Calculated properties

formula	space group	functional	energy of formation [eV per atom]
KNa2Tl3Cl6	C2/m	r2SCAN+rVV10	-1.67
Rh6Zn5Ge	Cmmm	DFT (r2SCAN)	-0.53
Ti4VSe8	C2/m	DFT (r2SCAN)	-1.31
NbPtSi	P-62m	DFT (r2SCAN)	-0.81
Y2AgBiO6	R3	DFT (r2SCAN)	-2.25
BaAuAl3	I4mm	DFT (r2SCAN)	-0.50
CuCoMnO4	C222_1	r2SCAN+U	-1.41
La2RhPtIn4	Amm2	DFT (r2SCAN)	-0.83